Calculated properties

We ran rev-vdW-DF2 on the reaction CH2NH* → CH2* + NH* on Mo(321) (remark: this method missed its lab check) and found that its activation barrier relative to the adsorbed reactant is 0.63 eV and its transition-state energy referenced to the vapor-phase reactant is -2.05 eV.
We ran rev-vdW-DF2 on Ru(10$\bar{1}$5): cyclo[CCHCHCH(O)CHCH]* → cyclo[CCCHCH(O)CHCH]* + H* (remark: this method missed its lab check) and found that its activation barrier relative to the adsorbed reactant is 0.73 eV.
When the elementary step AlH$_{3}$* + * → AlH$_{2}$* + H* on θ-CuAl$_{2}$(001) with Al termination is calculated with RPBE//rev-vdW-DF2 (remark: the saddle is mainly another motion than the bond's breaking), the activation barrier relative to the adsorbed reactant is 0.45 eV and the transition-state energy referenced to the vapor-phase reactant is -1.13 eV.
When the reaction NH2NH* → NH2* + NH* on Ir(111) is calculated with r²SCAN+rVV10//rev-vdW-DF2 (remark: the same calculation in rev-vdW-DF2 missed its lab check), the activation barrier relative to the adsorbed reactant is 0.77 eV.
When the reaction Rh(acac)3* → Rh(acac)2* + acac* on Rh(111) precovered with 2.5 CH3 per nm² (1.57 nm² cell, acac: acetylacetonate) is calculated with rev-vdW-DF2 (remark: this method missed its lab check on clean surfaces' barriers; the layer rearranges into a higher form than its reference, and a lower one may exist; the search may have missed a lower arrangement of the layer; DFT didn't follow the whole path; the saddle is mainly another motion than the bond's breaking), the activation barrier relative to the adsorbed reactant is 1.02 eV.
When CNH$_{2}$* → CNH* + H* on the Si/Ti-terminated C54-TiSi$_{2}$(131) surface (lattice parameters a < b < c) is calculated with optB88-vdW//rev-vdW-DF2 (remark: the same calculation in rev-vdW-DF2 missed its lab check), the activation barrier relative to the adsorbed reactant is 1.29 eV.
We ran optB88-vdW//rev-vdW-DF2 on the reaction CH3CC* → CH2CC* + H* on Al/Ni-terminated NiAl(110) (remark: the same calculation in rev-vdW-DF2 missed its lab check) and found that its activation barrier relative to the adsorbed reactant is 1.39 eV.
We ran optB88-vdW//rev-vdW-DF2 on the elementary step Mo(HN(CH$_{3}$)$_{2}$)(NH$_{2}$)* → Mo(NH$_{2}$)* + HN(CH$_{3}$)$_{2}$* over β-Mo$_{2}$N(001) with mixed Mo/N termination (remark: the same calculation in rev-vdW-DF2 missed its lab check) and found that its activation barrier relative to the adsorbed reactant is 0.72 eV.
When the bond scission of adsorbed CH$_{3}$NH that gives CH$_{3}$* and NH* on Si-terminated MoSi$_{2}$(112) with the tetragonal crystal structure is calculated with rev-vdW-DF2 (remark: this method missed its lab check), the activation barrier relative to the adsorbed reactant is 2.25 eV.